rhombohedral bismuth ferrite (R3c) was studied in PBEsol+U, where its largest spin moment on one atom equals 4.147 μB. In the lab, it shows an ordered moment of 3.75 μB (R3c, for Fe). Within HISS, a Si_i^0 center in Ti8PdSi2Sb4 (C2) (30-atom supercell) is found to have a density of states within about 0.4 eV of the Fermi level of 0.450 states/eV per atom. A two-dimensional structure of HfTeSe4 (P2/m) (2 layers thick) was studied in HSE06+D3(BJ), where its calculated smallest direct gap equals 1.420 eV. Sc substituting for Nb in NbAu2 (P6/mmm) (1 in 9) was studied in OFR2, where its density of states within about 0.4 eV of the Fermi level equals 0.350 states/eV per atom. Within HSE06 hybrid DFT, Al5S8 (001) (F-43m) (slab thickness = 4.9 Å) is found to have a calculated band gap of 0.0 eV. Within GGA-PBEsol, Ti2CoIn (C2/m) is found to have a volume of 16 Å³ per atom. A neutral Ga vacancy (site 6 of 6) in Ga6Al2NP7 (Pm) (32-atom cell, from the pure elements) was studied in BLYP (remark: doubtful: it includes the strain energy of another functional's geometry), where its formation energy equals 3.8 eV. Ti10TaNbSb4 (I-42m) was studied in GGA-PBEsol, where its density of states within about 0.4 eV of the Fermi level equals 1.366 states/eV per atom and its energy of mixing from Ti5TaSb2 and Ti5NbSb2 in the P-4m2 structure equals -0.444 meV/atom.